- HgGa7 (Fm-3m): PBEsol lowest ω<sub>opt</sub>(Γ) (< 0 if imaginary) 15.76 cm-1
- TaHfScO<sub>6</sub> (P4<sub>2</sub>nm, No. 102): PBEsol lowest ω<sub>opt</sub>(Γ) (< 0 if imaginary) 61.20 cm-1, average electronic part of the relative permittivity 5.138, static refractive index n(0) averaged over directions 2.267, Δn (n<sub>e</sub> − n<sub>o</sub>) 0.129